Calculated properties

- Ir₂CuAl₄ [R-3m, no. 166]: PET-OMAD-S (machine-learned potential) formation energy from the elements -0.66 eV/atom
- Ga₃AlN₂P₂ [Pm, no. 6]: DFT-LDA (remark: doubtful: it includes the strain energy of another functional's geometry) formation energy from the elements -0.49 eV/atom